First-principles data

Calculations on Zn₂SnGeAs₄ in Ama2, orthorhombic with PBEsol yield an atomic volume of 23.8 Å3/atom.
Calculations on Ga₄NP₃ in P3m1, trigonal (+1% uniaxial strain along [1-100]) with PBEsol yield an atomic volume of 17.9 Å3/atom.
Calculations on MgPtAu₆ in I4/mmm, tetragonal with MS0 yield an atomic volume of 16.4 Å3/atom.
Calculations on In3Ga2P4As in I-4m2 with PET-OMAD-S+D3(BJ) (machine-learned potential) yield an atomic volume of 23.0 Å3/atom.